Simulation summary

Calculations on neutral Cu in an interstitial position in GeSi5 [P-3m1] (48-site supercell) with PBE (remark: doubtful: the moment doesn't fit the electron count, so bands are partly filled on this k-mesh) yield a net spin moment of the cell of 0.567 μB and a largest spin moment on one atom of 0.051 μB.
With SevenNet-0+D3(BJ) (machine-learned potential), we obtain for a neutral vacancy on the N sublattice (site 6 of 8) in ordered Ge1.5Si1.5N4 [Pm] (relative to the pure elements, supercell of 28 atoms) a formation energy of 3.19 eV.
With HSE06@PBE, we obtain for ordered GaSe0.5S0.5 [R3m] a theoretical band gap of 1.69 eV.
Calculations on a neutral vacancy on the Sr sublattice (next to 1 S and 5 Se) in ordered SrSe0.5S0.5 [P4/nmm] (relative to the pure elements, supercell of 32 atoms) with MACE-MPA-0 (machine-learned potential) yield a formation energy of 5.48 eV.